First-principles data

| Formula | Symmetry | Functional | Result |
|---|---|---|---|
| Li2Ti7N8 | P-3m1 | r²SCAN | density 4.87 g/cm³; cohesive energy 6.10 eV/atom; states at Fermi level 0.344 per eV per atom |
| ZnPt2Ru3O12 | Cmm2, #35 | r²SCAN | density 8.25 g/cm³; energy above competing phases 12 meV/atom; cohesive energy 4.66 eV/atom; states at Fermi level 0.16 per eV per atom |